According to r2SCAN+rVV10, the (3-2-12) face of Nb$_4$Mn$_4$Fe$_9$Os$_3$Ge$_4$ [R3, rhombohedral] has a surface formation energy of 2.6 J/m².
At the DFT-r2SCAN level, the (112) face of Co$_6$AlGe [P4/mmm, tetragonal] shows a surface formation energy of 2.0 J/m².
According to DFT-r2SCAN, the (10-17) face of Y$_2$Mn$_3$Ga [R-3m, rhombohedral] has a surface formation energy of 1.3 J/m².
According to DFT-r2SCAN, the (110) surface of Sc3PtC4 [Immm] has a surface formation energy of 1.6 J/m².